Computed values

Ga2La6Si in #71 | r2SCAN | resistivity × MFP, worst axis: 51.7 ×10⁻¹⁶ Ω m²
PdHg2F4 in #71 | r2SCAN+rVV10 | ΔE_hull: 74 meV/atom | cohesive energy (E_coh): 2.71 eV per atom | ρ: 8.04 g/cm^3 | SOC-corrected formation energy: -1.340 eV per atom